Compound & Symmetry & Case & Method & Remark & Result \\
\hline
tetragonal (P42/nmc) HfO2 with Y on 12.5% of the cation sites and compensating vacancies on 3.12% of the O sites & - & stress-free, one quasi-random Hf28Y4O62 cell & PBEsol & not checked against measurements; the tetragonal cell is distorted, and is tetragonal only on average; the cell is held, and may deform if free & mean optical dielectric constant 5.02 \\
aqueous-phase [TiO(C2H2O4)(H2O)4]2+ & - & octahedral, singlet, ligand bound by 1 carboxyl O, protonated at carboxyl O ×2; ligand, in any protonation state: oxalate & ωB97M-V/SMD//B3LYP-D4 with 12 explicit outer waters & a structure keeps a stray imaginary mode & total IAO charge on the outer water molecules 0.88 e \\
rutile tin dioxide & P4_2/mnm, no. 136 & H_{O} defect & DD-RSH-CAM & a further charge may be stable; this method missed its lab check & highest thermodynamically stable charge state 1 e; q_min (lowest stable charge state) 0.00 e \\
amorphous InGaZnO4 surface bearing 6.9 OH groups per nm² & - & reaction O-H* + O-ZnEt* → (O)2Zn* + C2H6 (later ligand exchange; following O-H* + ZnEt2 → O-ZnEt* + C2H6; the grafted Zn is bonded to two O of the surface), 1.16 nm² cell & ωB97M-V//r²SCAN+rVV10 & r2SCAN+rVV10 missed its lab check on barriers; a higher saddle may lie on the way; may be largely strain; one patch of a glass that a learned potential made & activation energy 1.92 eV; energy barrier of the reverse surface reaction, from adsorbed products 1.02 eV \\
gas-phase dissociative ionization e⁻ + APTES → CH3CH2OSi(CH2CH2)(OCH2CH3)2⁺ + CH2NH2 + 2 e⁻ & - & parent molecule: (3-aminopropyl)triethoxysilane & PBE0-D3(BJ)//ωB97X-D3(BJ) & not checked against measurements & thermochemical onset at 0 K 9.64 eV \\
La-doped wurtzite Al0.75Sc0.25N with La on 8.33% of cation sites & - & (0001) film at -2% biaxial strain, one quasi-random Al32Sc12La4N48 cell & LDA & not checked against measurements & static relative permittivity εr normal to c at constant strain 11.24; static dielectric constant along c at fixed strain 14.64 \\
F⁻ attack on a GeH(GeH3)(SiH3)-SiH3 cluster representing SiGe with Ge–Si bond rupture in aqueous medium & - & 3 further explicit waters, etchant at 1 mol/L, direct path with no adduct & ωB97M-V/SMD//B3LYP-D4 & this method missed its lab check; ωB97M-V's barriers for Ge and SiGe are far above those from measured etch rates & gas-phase electronic energy term in the Gibbs free energy barrier ΔG‡ at 25 °C 52.9 kJ mol⁻¹; continuum solvation term of the activation Gibbs energy ΔG‡ at 25 °C 71.5 kJ mol⁻¹; zero-point component ΔE_ZPE of the Gibbs activation energy at 25 °C -7.6 kJ mol⁻¹; thermal enthalpy contribution to the Gibbs free energy of activation at 25 °C -1.0 kJ mol⁻¹; entropic component of the activation free energy (−TΔS, 25 °C) 59.9 kJ mol⁻¹ \\
a-In–Ga–Zn–O with cation ratio In:Ga:Zn = 2:1:1 & - & In atom (bonded to 6 O at 2.09 to 2.32 Å), defect-free, quenched sample 6 & r²SCAN with semicore states & such values missed their lab check, which had only other elements; a learned potential made the glass & ¹¹⁵In nuclear quadrupole coupling constant (C_Q) 247 MHz \\
tetragonal (P42/nmc) HfO2 with Mg on 3.12% of the cation sites and compensating vacancies on 1.56% of the O sites & - & clamped to the polar phase's (001) plane at -2% biaxial strain, in its own lowest orientation, one quasi-random Hf31MgO63 cell & r²SCAN+rVV10 & this method missed its lab check; the cell is held, and may deform if free; functionals disagree widely & mean static dielectric constant at fixed strain 51.9; out-of-plane static permittivity at constant strain, with the four-fold axis perpendicular to the film 18.2; minimum principal static dielectric constant (clamped, constant strain) 18.0; intermediate principal component of the static permittivity tensor (clamped) 56.5; maximum principal value of the clamped static dielectric tensor (constant strain) 81.2 \\
C2H4 adsorbed on Ru(0001) precovered with 9.8 CH per nm² & - & 1.02 nm² cell & r²SCAN+rVV10//rev-vdW-DF2 & the same calculation in rev-vdW-DF2 missed its lab check on clean surfaces & surface binding energy of the adsorbate, Eb (negative if bound) -1.32 eV; change in adsorbate binding energy from the clean surface (positive = weakened, negative = strengthened) 0.40 eV \\
alpha-alumina & R-3c, no. 167 & P_{O} defect, net spin 1 μB at charge 0 and 0 μB at charge -1 & r²SCAN & such values missed their lab check & free-to-bound emission linewidth at 0 K (electron capture in charge state 0) 0.73 eV; emission FWHM at 0 K for hole capture in charge state -1 0.71 eV \\
freestanding anatase-phase (I41/amd) TiO2 nanosheet with (110) faces and 4 cation layers & - & bare & r²SCAN+rVV10 & the same calculation in HSE06 missed its lab check; the k-mesh can miss a band edge & IP (bulk VBM, average of both sides) 7.11 eV \\
(Be, O)-codoped rock-salt Al0.67Sc0.33N with 4.17% of the cations replaced by Be and 4.17% of the anions by O & - & stress-free, one quasi-random Al30Sc16Be2N46O2 cell & r²SCAN+rVV10 & - & mean Al charge state from Bader partitioning, positive for electron loss 2.52 e; mean Sc charge state from Bader partitioning, positive for electron loss 1.90 e; mean Be charge state from Bader partitioning, positive for electron loss 1.73 e; mean O charge state from Bader partitioning, positive for electron loss -1.63 e; mean N charge state from Bader partitioning, positive for electron loss -2.31 e \\
AlH(CH3)2F* + IrF5* → Al(CH3)2F* + IrHF5* step on the (110) surface of IrAl with mixed Al/Ir termination & - & - & optB88-vdW//rev-vdW-DF2 & this method puts whole depositions too far uphill; a bond is so stretched that an adsorbate may be little more than its pieces & ΔrE for separately adsorbed species 0.85 eV \\
removal of CO from gaseous RuBr(CO)4 to leave RuBr(CO)3 & - & - & ωB97M-V//ωB97X-D3(BJ) & not checked against measurements & bond dissociation energy (BDE) at 0 K 0.92 eV \\
monoclinic hafnium oxide & P2_1/c, no. 14 & C_{O} defect, on the O site with 3 Hf neighbours at a mean 2.08 Å, net spin 0 μB at charge +4 and 1 μB at charge +3, in a metastable form at charge +4 & HSE06 & it has rearranged away from the named sites; such barriers missed their lab check, and real ones can be far lower & classical barrier for electron capture at charge state +4 (configuration-coordinate diagram) 0.97 eV; Marcus barrier height for electron trapping at the defect with charge +4 0.70 eV \\
a-In–Ga–Zn–O with cation ratio In:Ga:Zn = 2:2:1 & - & O atom (bonded to 1 In, 1 Ga and 2 Zn at 1.80 to 2.31 Å), defect-free, quenched sample 8 & r²SCAN & such values missed their lab check; a learned potential made the glass & ¹⁷O C_Q -3.41 MHz; EFG asymmetry parameter η 0.39 \\
the gas-phase dissociation BMe2(NEt2) → BMe(NEt2) + CH3 & - & - & ωB97M-V//ωB97X-D3(BJ) & not checked against measurements & bond dissociation energy (BDE) at 0 K 4.46 eV \\
silanol-terminated SiO2 (α-cristobalite, (101) face) with 4.9 single ≡Si–OH sites per nm² & - & O atom (in ClH2HfO2; bonded to H and Hf; one of 2 alike) of the adsorbed product of the step O-HfCl2(OH)* + H2O → O-HfCl(OH)2* + HCl (earlier: HfCl4 binds at O-H and loses Cl as HCl, then H2O replaces the grafted group's Cl with OH, releasing HCl), coverage 0.61 per nm² & r²SCAN on r²SCAN+rVV10 geometries & the product may have lower forms & O Bader charge (ground state) -1.27 e; Bader charge on O in the core-hole state, including the charge of the hole -0.75 e; change in adsorbate Bader electron population from the ground state to the core-hole state (overestimates electron transfer) 0.16; max–min spread in initial-state O 1s chemical shifts among like atoms 0.15 eV \\
gamma-InSe & R3m & interstitial Mo, with the pure elements as reservoirs & rev-vdW-DF2 with HSE06 band edges & a lower state may be missing; not checked against measurements & formation energy ΔEf with the Fermi level at the center of the bandgap 3.51 eV; favored charge state for the Fermi level at the gap center 2 e \\
appearance of I⁺ from gaseous SiHI under electron impact (co-products: SiH + 2 e⁻) & - & - & ωB97M-V//ωB97X-D3(BJ) & not checked against measurements & thermochemical onset at 0 K 13.31 eV \\
otherwise clean Si0.5Ge0.5(001)-2×1, strained to the lattice of Si (−2.0%) & - & reaction H* + H* → H2(g) (recombinative desorption) at the two atoms of one dimer (Si-H and Ge-H), 2.36 nm² cell & RPBE//r²SCAN+rVV10 & not checked against measurements; one random arrangement of the alloy; other bonds change too; the reference surface relaxed to a lower form; the surface rearranged as it relaxed & reaction energy to the separated products 1.16 eV; reaction energy ΔE before by-product desorption, products adsorbed 1.19 eV; desorption energy of the gas-phase product -0.03 eV \\
amorphous In-Zn oxide (In:Zn = 1:3) & - & In atom (with a share of the trapped electrons; neighbours O at 2.08, 2.12, 2.22 and 2.33 Å; nearest metal In at 2.79 Å; 2.96 Å from the defect) at interstitial H (charge -1; as a hydroxyl; nearest metals Zn at 2.4 Å, Zn at 2.5 Å, Zn at 2.6 Å, Zn at 2.6 Å and Zn at 2.7 Å) & r²SCAN & not checked against measurements; a learned potential made the glass; it may ionize in a larger cell; metals trap two of the electrons, and in HSE06 such forms are almost never as stable as charge +1; without the cell's charged background, about 0.2 eV higher per unit of positive charge; with the core hole its sign may differ & initial-state In 1s core-level shift (CLS) from the mean In binding energy in the defect-free film 0.38 eV; In 1s binding energy shift without final-state effects, relative to the same atom in the absence of the defect 0.09 eV \\
elementary reaction SiH4* → SiH3* + H* on the Si-terminated (111) surface of C54-phase TiSi2 at a preadsorbed Ti coverage of 17.6 nm⁻² & - & 1.36 nm² cell & optB88-vdW//rev-vdW-DF2 & the same calculation in rev-vdW-DF2 missed its lab check on clean surfaces' barriers; an adsorbed state may be short-lived; it may split as it lands; the program warned about an electronic state; the saddle is mainly another motion than the bond's breaking & transition-state energy relative to the adsorbed reactant 0.02 eV \\
magnesium oxide (MgO) & Fm-3m, no. 225 & As_{Mg} defect, charge +3, no free-carrier scattering, 1e20 defects/cm³ & PBEsol (partly with r²SCAN force constants) + T-matrix and Boltzmann transport & the same calculation in r2SCAN missed its lab check on dopants that give free carriers; the defect's scattering is probably a little low & reduction in lattice thermal conductivity at 300 K 27 %; thermal resistivity increment ΔW (300 K) 7.0 m K/kW \\
Mn–Se pair (neutral atoms, isolated) & - & lowest electronic state found, head-on collision, by centre-of-mass energy & scalar-relativistic MP2 & not checked against measurements; less sure, as one determinant describes the pair poorly & minimum approach distance at an energy of 100 eV 1.010 angstrom \\
the coincidence interface of Ru(0001) with two sheets of graphene & - & matched at 13:16 surface cells, rotated by 13.9°, graphene strained by -1% and -1% & r²SCAN+rVV10 & the same calculation in r2SCAN missed its lab check; an idealized interface; a lower structure may exist & adhesion energy 0.72 J/m2 \\
Sr/Zr co-substituted wurtzite AlN with cation-site fractions of 8.33% Sr and 8.33% Zr & - & stress-free, one quasi-random Al40Sr4Zr4N48 cell & r²SCAN+rVV10 & the same calculation in HSE06 missed its lab check & computed band gap (counting any defect levels) 2.48 eV \\
Ge DB with Ge_2O backbonding near the Al2O3/Ge(001) interface & - & 0.3 Å into the Ge from interface 2, the lower (001) face of Ge against Al2O3, total charge 0, reaction: Ge• + HF → Ge-F + H & LC-ωPBE & one path at one site in one model; the released atom ends up bonded, not free; not checked against measurements & transition-state energy relative to the isolated neutral dangling bond and gas-phase HF 0.14 eV; energy of the final state with respect to the neutral dangling bond plus free HF 0.02 eV; asymptotic reaction energy (separated reactants to separated products) 1.43 eV \\
Si–H bond scission by OH⁻(aq) in the Si(OSiH3)2(SiH3)–H cluster representing the native oxide of Si & - & 3 further explicit waters, etchant at 1 mol/L, associative path & r²SCAN-D4/SMD//B3LYP-D4 & this method missed its lab check & ΔG of the reactant complex vs. separated reactants (25 °C) 34.3 kJ mol⁻¹; activation free energy ΔG‡ from the isolated reactants to TS1 at 25 °C (H transfer with formation of the Si-O bond) 32.2 kJ mol⁻¹; free energy of the adduct intermediate relative to the isolated reactants at 25 °C -4.0 kJ mol⁻¹; relative Gibbs free energy of transition state 2 at 25 °C (Si–H bond cleavage plus 2 H transfers, separated reactants = 0) 18.8 kJ mol⁻¹; Gibbs free energy change from the separated reactants to the product complex at 25 °C -114.7 kJ mol⁻¹ \\
O interstitial in amorphous In-Ga-O (In:Ga = 1:2) & - & at a site where it rests at charge 0 as a peroxide ion, with O bonded to Ga at 1.97 Å, Ga at 1.99 Å, and O bonded to Ga at 2.13 Å, In at 2.23 Å, Fermi level at the conduction band minimum, against ½O2 & HSE06 & a learned potential made the glass; not checked against measurements, and a related check on crystals missed; a single hole may be bound too weakly; one site in one model & E_f (q = -1) 0.67 eV \\
aqueous-phase hydrolysis of the Ge-Si linkage by water in the GeH2(OH)-SiH3 cluster representing SiGe & - & 3 further explicit waters, in pure water, an alternative to the lowest path found, direct path with no adduct & DLPNO-CCSD(T)/CBS//B3LYP-D4 plus ωB97M-V/SMD solvation & this method missed its lab check; ωB97M-V's barriers for Ge and SiGe are far above those from measured etch rates & Gibbs free energy of activation ΔG‡ at 25 °C for the greatest climb from the reactants or any previously reached minimum 183.7 kJ mol⁻¹ \\